{"compound": "rutile TiO2", "space_group": "P42/mnm", "system": "interstitial H, charge 0, spin 1/2, about C1 symmetry, nucleus: Ti with 6 O at 1.90 to 2.01 Å, 3.56 Å from the atom with the most spin", "method": "DD-PBE0 on HSE06 geometries", "remark": "hardly checked against measurements for such a metal; the orbital term is left out, and may be large", "axial ⁴⁷Ti hyperfine coupling b (A∥ = a + 2b) [MHz]": -0.53}